According to r²SCAN, Au diffusion along the Cu(111)/N-terminated WC-type TaN(0001) coincidence interface (4:3 supercell match, relative rotation 30°, with the strain (-0.6% and -0.6%) applied to TaN) (remark: this method missed its lab check; an idealized interface) has a relative energy of substitutional Au, referenced to the most stable Au state there of 0.00 eV and an energy of substitutional Au paired with an Cu-site vacancy, relative to the lowest-energy Au state there of 0.25 eV.